gallium mononitride, complex formed by H in an interstitial position and an Al-on-Ga substitution, charge +1, Cs symmetry, atom: the defect's H, with 1 N and 1 Ga as neighbours
functional: DFT-r2SCAN
bond angle N-H-Ga: 177 degrees